monoclinic Ga2O3, In_Ga–Ca_Ga center, -1 charge state, on the gallium site with 6 oxygen neighbors between 1.94 and 2.07 Å; r2SCAN meta-GGA (remark: such values missed their lab check, which had only other elements); ΔE_B(Ga 2p) relative to the perfect crystal (initial state, mean of 2 atoms 2.7 Å from the defect centre) -0.52 eV; initial-state Ga 2p ΔBE referenced to the defect-free host (1 atom, distance to defect center 4.1 Å, algebraic minimum over 2 nonequivalent sites at that distance) -0.50 eV; initial-state Ga 2p core-level binding energy shift relative to the pristine crystal for an atom 4.1 Å from the defect center (higher value of 2 inequivalent site types at that distance) -0.32 eV